{"compound": "K2Ta3Ru8In2Sn5", "space_group": "P-4m2", "method": "r²SCAN+rVV10", "bulk elastic modulus [GPa]": 33}
{"compound": "Li2HfGe2", "space_group": "I4/mmm, no. 139", "method": "DFT-PBEsol", "magnetic moment [Bohr magnetons per atom]": 0.00}